Simulation summary

Crystal & Method & Result \\
\hline
Ge–Si$_{1-x}$Ge$_{x}$ (x = 0.875) heterointerface grown on Si$_{0.5}$Ge$_{0.5}$(001) & HSE06+SOC & conduction-band edge of Si$_{0.125}$Ge$_{0.875}$ above that of Ge -0.0340 eV; valence-band edge of Ge above that of Si$_{0.125}$Ge$_{0.875}$ 0.130 eV; calculated energy gap of Ge 0.681 eV; calculated energy gap of Si$_{0.125}$Ge$_{0.875}$ 0.777 eV \\
cubic CaO(100)/orthorhombic Na$_{2}$PtO$_{2}$(010) heterointerface, coincidence cell 2 & r2SCAN+rVV10 with HSE06 band edges & valence-band edge of CaO above that of Na$_{2}$PtO$_{2}$ -0.924 eV; conduction-band edge of CaO above that of Na$_{2}$PtO$_{2}$ 1.20 eV \\